Computed values

elementary step CHCHCC* + * → CHCC* + CH* on Ru(10-15) by RPBE//rev-vdW-DF2 => activation barrier from the adsorbed reactant 1.05 eV